We ran r2SCAN on Y3SiN (space group No. 221) and found that its ΔE_f is -1.08 eV per atom.

We ran r2SCAN on Ga2Al10AsP7Sb4 (space group No. 8) and found that its ΔE_f is -0.45 eV per atom.